{"compound": "InNbO4", "space_group": "P2/c", "system": "silicon dopant on an indium site, 1/4 substitution", "method": "DFT (r2SCAN)", "M_tot per cell [Bohr magnetons]": 1, "max. atomic spin moment ms [Bohr magnetons]": 0.395}
{"compound": "Sn5Ge4Si", "space_group": "C2", "system": "Pb substituting for Sn (site 4 of 5), 1 in 15", "method": "BEEF-vdW", "near-Fermi-level density of states (DOS, window half-width ≈ 0.4 eV) [states/eV per atom]": 0.105}
{"compound": "AgAlSnSe4", "space_group": "Imma", "method": "DFT (r2SCAN)", "average volume per atom [Å3/atom]": 24.1}
{"compound": "HfSnPtSe6", "system": "neutral Hf-on-Sn antisite in a sheet, 36-atom cell", "method": "DFT (r2SCAN)", "electron affinity χ [eV]": 4.86}
{"compound": "Rh2Ga5", "space_group": "P-1", "system": "neutral Ga vacancy (12-fold site), 28-atom cell, Rh-rich", "method": "r2SCAN+SOC", "remark": "doubtful: it includes the strain energy of another functional's geometry", "formation energy [eV]": 0.39}
{"compound": "LaPdGa", "space_group": "P-6m2", "system": "neutral missing lanthanum atom, 36 atoms per supercell, pure elements as reference", "method": "r2SCAN+SOC", "remark": "doubtful: it includes the strain energy of another functional's geometry", "formation energy [eV]": 3.94}
{"compound": "LaAs2", "space_group": "P2_1/c", "system": "(001) slab, d_slab = 5.1 Å", "method": "hybrid DFT (HSE06)", "specific surface energy [J/m^2]": 0.97}
{"compound": "Y2Pd3CuGa4", "space_group": "P-4m2", "method": "AM05", "near-Fermi-level density of states (DOS, window half-width ≈ 0.4 eV) [states/eV per atom]": 0.559}
{"compound": "Mo2RuNiSi2", "space_group": "R3m", "method": "BEEF-vdW", "near-Fermi-level density of states (DOS, window half-width ≈ 0.4 eV) [states/eV per atom]": 0.849, "spin polarisation of the electronic states near the Fermi level [%]": 16.22, "max. atomic spin moment ms [Bohr magnetons]": 0.776}
{"compound": "Na2RaAs2", "space_group": "I4/mmm", "system": "phosphorus dopant on an arsenic site, 1/18 substitution", "method": "r2SCAN+D3(BJ)+SOC", "remark": "doubtful: it includes the strain energy of another functional's geometry", "energy of substitution [eV]": 0.22}
{"compound": "CsBeBr3", "space_group": "Cmc2_1", "system": "(010) slab, d_slab = 21.4 Å", "method": "DFT (PBEsol)", "specific surface energy [J/m^2]": 0.08}
{"compound": "KYbS2", "system": "slab model of the (11-20) surface, thickness of about 8 Å, with substitution of the outermost K by Rb", "method": "DFT (PBEsol)", "remark": "doubtful", "calculated band gap Eg [eV]": 0.00}
{"compound": "AlPS3Se", "space_group": "P1", "system": "bromine dopant on a sulfur site (site 2 of 3), 1/18 substitution", "method": "r2SCAN+D3(BJ)-ATM", "remark": "doubtful: it includes the strain energy of another functional's geometry", "energy of substitution [eV]": 0.64}
{"compound": "lizardite (Mg3H4Si2O9)", "space_group": "P31m", "system": "2D form, 1-layer-thick film", "method": "r2SCAN+rVV10", "remark": "doubtful", "electron affinity χ [eV]": 0.55}
{"compound": "Y2TaNbSi2", "space_group": "P-4m2", "system": "neutral Y vacancy, 24-atom cell, from the pure elements", "method": "r2SCAN+SOC", "remark": "doubtful: it includes the strain energy of another functional's geometry", "formation energy [eV]": 3.36}
{"compound": "Pt2SSe2Te", "space_group": "Cm", "system": "I substituting for S (site 1 of 2), 1 in 6", "method": "HSE06+D3(BJ)", "remark": "doubtful: it includes the strain energy of another functional's geometry", "energy of substitution [eV]": 1.01}